First-principles data

| Formula | Symmetry | Case | Functional | Remark | Result | experiment |
|---|---|---|---|---|---|---|
| ZrHf3Si4 | Pmm2 | 12 GPa | DFT (PBE) | - | mean atomic volume 16.2 A^3/atom | - |
| MgSiO3 (magnesium metasilicate) | Cm | - | DFT (PBEsol) | doubtful | hole effective mass (harmonic mean over directions) 1.574 m0 | - |
| NbVW2 | P2/m | P2/m ordering, 50% unlike pairs | DFT (PBE) | - | cell parameter a 2.752 Å; cell parameter along the b axis 4.466 Å; c 5.249 Å; theoretical density 13.36 g/cc; average distance from each atom to its closest neighbor 2.718 Å | - |
| GaAlAs2 | P3m1 | - | PBE+D3 | - | mean atomic volume 23.3 A^3/atom | - |
| Ge3Hf3N8 | P-6 | - | PET-OMAD-S+D3(BJ) (machine-learned potential) | - | second-order elastic constant C44 33.55 GPa; ν_VRH 0.378; polycrystalline longitudinal sound velocity 4.953 km s⁻¹; speed of sound (shear waves, polycrystal) 2.192 km s⁻¹; elastic Debye temperature θD 303.7 K | - |
| Mg3CdZn2Te6 | P3m1 | - | DFT (PBE) | doubtful | average ε∞ 7.204; direction-averaged n(0) 2.684 | - |
| CaH4ZnO4 | - | 2D form | DFT (PBE) | - | thickness between the outermost atoms 4.124 Å; cell parameter a 3.432 Å; cell parameter along the b axis 5.912 Å; mean bond length between the Zn site and its 6 nearest neighbours 2.185 Å | - |
| ZrVS2Se2 | P-3m1 | - | PBE+D3(BJ) | - | magnetization M 0.18 Bohr magnetons per atom | - |
| BaSrZr2O6 | R3m | +1.5% (0001) biaxial strain | rigid-ion Morse (force field) | doubtful | mean atomic volume 14.8 A^3/atom | - |
| NaSc2AgO4 | C2/m | - | SevenNet-0 (machine-learned potential) | - | mean atomic volume 12.5 A^3/atom | - |
| MnBr2 (manganese(II) bromide) | C2/m | same cell size and shape as MnCl2 | DFT (PBE) | - | largest on-site spin moment 4.241 Bohr magnetons | unstrained MnBr2 (trigonal, P-3m1): ordered moment = 5 μB (for Mn, 1.35 K) |
| Sn3PbSe2Te2 | I4/mmm | -1.5% (001) biaxial strain | DFT-LDA | - | (001) out-of-plane strain 0.125 % | - |
| Cd5HgS6 | P3m1 | - | DFT (r2SCAN) | - | hole effective mass (harmonic mean over directions) 0.373 m0 | - |
| LaBiGa2O6 | P4/mmm | at 6 GPa | DFT (PBE) | doubtful | CBM effective mass 0.43 m0 | - |
| MgZn5O6 | R3 | - | MACE-MPA-0 (machine-learned potential) | - | arithmetic mean of the Voigt and Reuss shear moduli 40.76 GPa; Hill-averaged Young's modulus 110.6 GPa; second-order elastic constant C11 188.7 GPa; second-order elastic constant C12 109.0 GPa; second-order elastic constant C13 92.27 GPa; second-order elastic constant C33 194.7 GPa | - |
| Al3AsSb2 | Imm2 | -2% (001) biaxial strain | DFT (PBE) | without LO-TO splitting | highest optical phonon frequency at Γ 341 cm-1 | - |